First-principles data

| formula | symmetry | case | theory | remark | substitution energy E_sub [eV] |
|---|---|---|---|---|---|
| tetragonal Ca6Se8Y | #139 | Ta dopant on a Ca site (Ta_{Ca}), substitution level 1/12 | rev-vdW-DF2 | doubtful: it includes the strain energy of another functional's geometry | 2.32 |